Computed values

HSE06 run on YInSe3 in R-3, neutral In interstitial, 30-atom cell finished: calculated largest gap near E_F = 0.977 eV, calculated energy gap between occupied and unoccupied states = 0.000 eV
PBEsol run on IrP2 (iridium diphosphide) in P2_1/c finished: V/N = 15.1 A^3/atom
AM05 run on Rh2Ga2Ge (rhodium gallium germanide) in P-3m1, (10-10) slab, slab thickness = 7.2 Å (remark: doubtful) finished: density of states within about 0.2 eV of the Fermi energy = 0.494 states/eV per atom
PET-OMat-S (machine-learned potential) run on Zr2Ru3NiSi2Ge in Amm2 finished: G_H = 76.71 GPa, aggregate Young's modulus Y (VRH) = 202.2 GPa, highest phonon frequency at q = 0 for the cell used in the calculation = 410.4 cm^-1, ν (Hill average) = 0.318, longitudinal acoustic velocity (polycrystalline average) = 5.950 km/s, shear sound speed (polycrystalline) = 3.075 km/s
HISS run on PdAg3 intermetallic in P6_3/mmc, (0001) slab, slab thickness = 11.6 Å (remark: doubtful) finished: density of states within about 0.2 eV of the Fermi energy = 0.221 states/eV per atom
r2SCAN run on Sc3Fe7Ga2 intermetallic in C2/m, neutral V_Sc defect (20-fold site), 36-site supercell finished: density of states within about 0.4 eV of the Fermi energy = 0.697 states/eV per atom, spin polarization ratio near the Fermi energy = -40.21 %, net spin magnetic moment per cell = 40.71 μB, largest single-site spin moment (m_max) = 2.550 μB
HSE06+D3(BJ) run on ZrTi2SnS8 (zirconium titanium tin sulfide) in P2/m, neutral Sn_Ti defect (site 2 of 2), 24-site supercell, all Δμ = 0 relative to the elemental phases (remark: doubtful: it includes the strain energy of another functional's geometry) finished: defect formation enthalpy ΔH_f = 3.05 eV
HSE06 run on Hf3VO8 (hafnium vanadium oxide) in C2/m, neutral H_i defect, 36-site supercell finished: calculated energy gap between occupied and unoccupied states = 1.687 eV, net spin magnetic moment per cell = 4 μB, largest single-site spin moment (m_max) = 1.654 μB
PBEsol run on Ca2Cu3O5 in Cmmm, Ba substituting for Ca, 1 in 8 finished: substitutional energy = 0.97 eV
LDA run on Hf2ZrNb2S10 (hafnium zirconium niobium sulfide) in P3m1, neutral Li_i defect, 45-site supercell, all Δμ = 0 relative to the elemental phases (remark: doubtful: it includes the strain energy of another functional's geometry) finished: defect formation enthalpy ΔH_f = -2.15 eV
PET-OMat-S (machine-learned potential) run on Ir3Co2 intermetallic in R-3m finished: formation energy from the elements = 0.04 eV/atom
SG4 run on Ti3B4 in C2/m, Au substituting for Ti (7-fold site), 1 in 15 (remark: doubtful: it includes the strain energy of another functional's geometry) finished: substitutional energy = 2.66 eV